{"formula": "half-Heusler MgNiSb", "sg": "F-43m", "xc": "r2SCAN", "electron-phonon resistivity at 300 K [micro-ohm cm]": 8.6}
{"formula": "tetragonal B2N", "sg": "I-4m2", "xc": "r2SCAN", "density [g/cm³]": 2.71, "decomposition energy ΔEd (compound minus competing phases) [meV per atom]": 714, "energy of cohesion [eV per atom]": 5.93, "Fermi-level density of states [per eV per atom]": 0.14}
{"formula": "cubic Si7As", "sg": "P-43m", "xc": "r2SCAN", "electron-phonon resistivity at 300 K [micro-ohm cm]": 32.5}
{"formula": "Pt2CdZn", "sg": "P4/mmm", "xc": "PBEsol", "electron-phonon resistivity at 300 K [micro-ohm cm]": 3.3}
{"formula": "orthorhombic zirconium titanium nitride (ZrTiN)", "sg": "Pmn21", "xc": "r2SCAN", "volume [Å^3/atom]": 14.2}
{"formula": "tetragonal NbON", "sg": "I41md", "xc": "r2SCAN", "enthalpy of formation [eV per atom]": -1.91}
{"formula": "rhombohedral Hf4Sn2B2C", "sg": "R-3m", "xc": "r2SCAN", "volume [Å^3/atom]": 15.8}
{"formula": "orthorhombic magnesium sulfide (MgS2)", "sg": "Ibam", "xc": "r2SCAN+D3", "volume [Å^3/atom]": 18.1}
{"formula": "monoclinic strontium bismuth tantalum oxide (Sr2BiTaO6)", "sg": "P21/c", "xc": "r2SCAN", "density [g/cm³]": 7.48, "energy of cohesion [eV per atom]": 5.86}
{"formula": "monoclinic SrB6O10", "sg": "Cm", "xc": "r2SCAN+rVV10", "min. optical phonon freq. (Γ point) [1/cm]": -48, "highest Γ-point phonon frequency including LO–TO splitting [1/cm]": 1472}
{"formula": "cubic ZrV2O7", "sg": "Pa-3", "xc": "HSE06", "volume [Å^3/atom]": 17.5}
{"formula": "In3Nb2MoS6", "sg": "P-62m", "case": "wavelength: 633, thickness: 10", "xc": "r2SCAN, from the optical spectrum", "intraband plasma energy ħω_p [eV]": 3.60}
{"formula": "trigonal calcium yttrium scandium silicide (CaY3ScSi3)", "sg": "P-31m", "xc": "PBEsol", "density [g/cm³]": 3.92, "Fermi-level density of states [per eV per atom]": 0.69}
{"formula": "hexagonal calcium platinum gold arsenide (Ca2PtAuAs2)", "sg": "P-6m2", "xc": "r2SCAN+rVV10", "maximum directional plasma frequency ωp,max [eV]": 4.87, "difference between the maximum and minimum plasma frequencies [eV]": 3.90}
{"formula": "hexagonal CaPtCd intermetallic", "sg": "P-62m", "xc": "r2SCAN", "magnetic moment per atom [μB per atom]": 0.00}
{"formula": "Mg4Ag3Bi", "sg": "P4/mmm", "xc": "r2SCAN", "enthalpy of formation [eV per atom]": -0.14}